* SiH$_{2}$I$_{2}$* → SiHI$_{2}$* + H* step on ruthenium/silicon-terminated CsCl-type RuSi(110): harmonic transition-state theory on RPBE//rev-vdW-DF2 (remark: the barrier may be too low, as DFT didn't follow the whole path; it probably has a faster way to split; the saddle is mainly another motion than the bond's breaking) log10 of the forward rate constant in s⁻¹ (200 °C) 9.3, log10 of the forward rate constant in s⁻¹ (300 °C) 9.9, log10 of the forward rate constant in s⁻¹ (400 °C) 10.2, log10 of the backward rate constant in s⁻¹ (300 °C, per site at unit coverages) 7.9, log10 of the reaction probability per collision from the gas (300 °C) -0.5
* gaseous WI5, name: tungsten pentaiodide: r2SCAN-D4//ωB97X-D3(BJ) (remark: not checked against measurements) vertical ionization energy 7.47 eV, adiabatic electron affinity 3.50 eV
* HfI$_{3}$/HfSi(210) adsorption system (Si-terminated surface, crystal axes chosen so that b < c < a): rev-vdW-DF2 zero-point energy change on adsorption 0.02 eV, net Bader charge on the adsorbate -0.16 e, work function change on adsorption (one adsorbate per 1.07 nm²) -0.13 eV, highest harmonic wavenumber of the adsorbate 167 cm-1
* perovskite SrHfO3, (001) film at +2% biaxial strain, space group Pnma, pseudocubic axes a ≤ b: r2SCAN+rVV10 (remark: not checked against measurements; from finite fields, so perhaps 2-3% low) optical permittivity along a 4.07, optical permittivity along b 4.07, optical permittivity along c 4.02
* *N(CH$_{3}$)$_{2}$ + *O → *CH$_{3}$NCH$_{2}$ + *OH on W(110): RPBE//rev-vdW-DF2 activation barrier from the separately adsorbed reactants 1.40 eV
* amorphous 10:1:1 indium-gallium-zinc oxide, nearest metal to an H on metal at interstitial H (charge -1): LAK ΔSCF on r2SCAN geometries (remark: not checked against measurements; a learned potential made the glass; without the cell's charged background, about 0.2 eV higher per unit of positive charge; some sites include a lasting rearrangement of the glass; most sites probably have a lower form) core-level In 3d binding-energy shift (relative to its element's mean in the defect-free film, mean over 14 sites where that is In) -0.14 eV, core-level In 3d binding-energy shift (relative to its element's mean in the defect-free film, lowest of 14 sites where that is In) -0.62 eV, core-level In 3d binding-energy shift (relative to its element's mean in the defect-free film, highest of 14 sites where that is In) 0.20 eV, core-level In 3d binding-energy shift (relative to its element's mean in the defect-free film, mean over the 4 sites where it's bonded to 4 O and 1 H) 0.03 eV, core-level In 3d binding-energy shift (relative to its element's mean in the defect-free film, mean over the 10 sites where it's bonded to 5 O and 1 H) -0.20 eV
* reactant complex (RC) of the oxidative addition CuCl(g) + NH$_{3}$(g) → CuH(NH$_{2}$)Cl(g), singlet state: PBE0-D3(BJ)//ωB97X-D3(BJ) (remark: not checked against measurements) enthalpy at 298 K relative to the separated reactants -165.0 kJ/mol
* ion-pair production in the gas phase (e + GeH$_{2}$(NH$_{3}$) → GeH(NH$_{3}$)⁺ + H⁻ + e): B2GP-PLYP-D3(BJ)//ωB97X-D3(BJ) (remark: not checked against measurements) thermochemical threshold energy at 0 K 8.70 eV
* S-site Bi in free-standing 1T-HfS$_{2}$ single layer: dielectric-dependent range-separated hybrid r2SCAN (remark: such values missed their lab check) transition level above valence band (+2/+1) 1.08 eV, transition level below conduction band (+2/+1) 1.97 eV, transition level relative to the vacuum level (+2/+1) -6.41 eV, transition level above valence band (+1/0) 1.81 eV, transition level below conduction band (+1/0) 1.25 eV, transition level relative to the vacuum level (+1/0) -5.69 eV
* ion-pair production in the gas phase (e + TaS$_{2}$ → TaS⁺ + S⁻ + e): ωB97M-V//ωB97X-D3(BJ) (remark: not checked against measurements; a ground state's spin is unsure) thermochemical threshold energy at 0 K 10.57 eV
* gaseous ZnMe(acac), acac: acetylacetonato: PBE0-D3(BJ) Zn-C distance (centre to ligand) 1.929 Å, Zn-O distance (centre to ligand) 1.946 Å, intrinsic atomic orbital charge on the central Zn 1.35 e, Bader charge on the central Zn 1.08 e
* a free-standing (011) film of 8 cation layers cut from polar orthorhombic (Pca21) Hf0.5Zr0.5O2, polar axis c, Hf and Zr in alternate planes, with 1 × (O replaced by N on the positive face and O replaced by F on the negative face) per 37 Å² cell: r2SCAN+rVV10 (remark: not checked against measurements; the k-mesh can miss a band edge) electron affinity (from the bulk band edge, polarization's positive face) 1.80 eV, electron affinity (from the bulk band edge, polarization's negative face) 1.98 eV